Computed values

Compound	Case	Method	Remark	E<sub>B</sub>(F 1s) (adsorbate-free surface E<sub>vac</sub> = 0, calibrated to one experimental line) [eV]
fluorinated monoclinic HfO<sub>2</sub>(-111) surface (18.3 F/nm²)	F atom (bonded to Xe) of intact adsorbed XeF2, adsorbed at an areal density of 0.76/nm²	r²SCAN ΔSCF on r²SCAN+rVV10 geometries	its lab check passed, but had no case like this; the surface is metastable, as it has a lower form; a bond of the surface opens; less sure, as electrons probably drifted into a level that the hole pulls down	692.20
Si(100)-(2×1):H,NH<sub>2</sub> with one of each on every dimer and all NH<sub>2</sub> along the same edge of the row	F atom (in F4S, which has no bond to the surface; bonded to S; accepting an H bond from N; one of 2 alike) of reacted SF6 (split into F4S (with no bond to the surface) and 2 × F (on Si)), adsorbed at an areal density of 0.85/nm²	PBEsol ΔSCF on r²SCAN+rVV10 geometries	its lab check passed, but had no case like this; other products may be lower	690.28